Computed values

When the initial uptake of Si2Cl6 after the inhibitor (dimethylamino)trimethylsilane (100 Pa; a full layer wherever it stays) on H-terminated Si(100)-(2×1) (one H per dimer atom) vs. a-SiO2 (4.1 OH/nm²) (precursor supplied at 10 Pa) is calculated with transition-state theory on HSE06-D3(BJ)//r2SCAN+rVV10 (no better than guessing on published processes) (remark: r2SCAN+rVV10 missed its lab check on sticking probabilities; first steps on ideal surfaces, not a film's selectivity; one patch of a glass that a learned potential made; the limits are for a further step that takes 1 s or no time; the slab has a lower form; this approach missed its lab check on selectivity), the lower bound for the base-10 logarithm of the ratio of uptake rates on H-passivated Si versus SiO2 at 250 °C is 5.3 and the upper-bound log10 relative uptake rate on H-passivated Si with respect to SiO2 at 250 °C is 8.4.